Within one-shot HSE06 on r2SCAN+rVV10 orbitals and geometries, a free-standing (110)-cut membrane of rutile-structured TiO2 (P42/mnm) comprising 6 cationic layers (2×1 cell, bare, doped with 1 Ta for Ti and 1 N for O per 38 Å² cell, dopants in the outermost cation layer) (remark: not checked against measurements) is found to have a solution energy (taking up monoclinic TaON and giving off rutile TiO2) of 0.263 eV per Ta.